formula  space group  case  method  remark  result
polar o-HfO₂ with 12.5% of the cations replaced by Al and 3.12% of the O sites left vacant as compensation  -  zero stress, one Hf₂₈Al₄O₆₂ special quasirandom structure (SQS)  GGA-PBEsol  not checked against measurements; a more distorted form of the stress-free polar phase is lower  a-axis lattice constant 5.243 angstrom; unit-cell dimension along the b axis 4.976 angstrom; unit-cell edge c 5.026 angstrom
SiH₃SiH₂* decomposition to SiH₃* and SiH₂* over the Si-terminated (210) facet of TiSi (lattice parameters ordered b < c < a)  -  -  harmonic transition-state theory on RPBE//rev-vdW-DF2  -  decadic logarithm of the forward rate coefficient in s⁻¹ at 200 °C 3.8; decadic logarithm of the forward rate coefficient in s⁻¹ at 300 °C 5.4; decadic logarithm of the forward rate coefficient in s⁻¹ at 400 °C 6.6; log10 of the reverse rate coefficient in s⁻¹ per surface site at 300 °C, for unit coverages of the reacting species 8.0
WF6 adsorbed on Si-terminated tetragonal WSi2(112)  -  -  r2SCAN+rVV10//rev-vdW-DF2  the same calculation in rev-vdW-DF2 missed its lab check on binding energies  adsorption Gibbs free energy ΔG_ads(T, p) at T = 200 °C and p = 10 Pa, harmonic approximation -0.30 eV; adsorption Gibbs free energy ΔG_ads(T, p) at T = 300 °C and p = 10 Pa, harmonic approximation -0.08 eV; adsorption Gibbs free energy ΔG_ads(T, p) at T = 400 °C and p = 10 Pa, harmonic approximation 0.15 eV
zinc-blende GaAs  F-43m  Mn on Ga's site, charge -1, 5 unpaired electrons, no free-carrier scattering, 1e20 defects/cm³  PBEsol (partly with r2SCAN force constants) + T-matrix and Boltzmann transport  the same calculation in r2SCAN missed its lab check on dopants that give free carriers; leaves out scattering by the defect's spin or reorientation  average phonon-defect scattering rate at 0.5 THz due to the mass difference only 0.00061 ns⁻¹; average phonon-defect scattering rate at 1 THz due to the mass difference only 0.012 ns⁻¹; average phonon-defect scattering rate at 1.5 THz due to the mass difference only 0.11 ns⁻¹; average phonon-defect scattering rate at 2 THz due to the mass difference only 0.89 ns⁻¹; average phonon-defect scattering rate at 3 THz due to the mass difference only 2.7 ns⁻¹; average phonon-defect scattering rate at 4 THz due to the mass difference only 0.40 ns⁻¹
Si DB backed by three N atoms near the interface of Si₃N₄ with the polar faces of GaN  -  5.1 Å into the amorphous Si3N4 from interface 2, the N face, (000-1), of GaN against Si3N4, total charge 0, reaction: among the atoms of Si-H + NH3, a step that breaks Si-H, Si-H and N-H and forms Si-H, Si-H and H-N  HISS + transition-state theory with a kT/h prefactor  one path at one site in one model; a more direct path may be much lower; not checked against measurements  decadic logarithm of the forward rate constant in 1/s, corrected for zero-point energy, at 125 °C -8.9; decadic logarithm of the forward rate constant in 1/s, corrected for zero-point energy, at 400 °C 0.3; log10 k_−1 (k_−1 in s⁻¹, reverse step, ZPE-corrected) at 125 °C -8.9; log10 k_−1 (k_−1 in s⁻¹, reverse step, ZPE-corrected) at 400 °C 0.3
Si(100)-(2×1) surface with every surface dimer terminated by one F per atom  -  etch step (*Si)2GeF2 + HF(g) → (*Si)GeF3 + *SiH (HF breaking the Ge-Si back bond; once the site has reacted with 1 F2; Ge in place of the reacting Si atom), lateral cell area of 1.18 nm²  HSE06-D3(BJ)//r2SCAN+rVV10  not checked against measurements  ΔE_ads before reaction (negative if bound) -0.27 eV; E(product) − E(separated reactants) -0.06 eV
substitutional Cl at the O site in a-InGaZnO with In:Ga:Zn = 1:2:1  -  O site whose first coordination shell was Ga, Ga, Zn and In at 1.95, 1.98, 2.03 and 2.16 Å, respectively  HISS  a learned potential made the glass; not checked against measurements; one site in one model  E_CBM - E(+/−) -0.29 eV
cubic CdTe  F4̄3m  sheared along [11̄0] on (111), cell otherwise free to relax  r²SCAN  on a k-mesh that may miss the band edges  calculated band gap at 17.5% shear strain 0.86 eV; calculated band gap at 21% shear strain 0.82 eV; calculated band gap at 24.5% shear strain 0.79 eV; calculated band gap at 28% shear strain 0.76 eV; calculated band gap at 31.5% shear strain 0.74 eV; calculated band gap at 35% shear strain 0.68 eV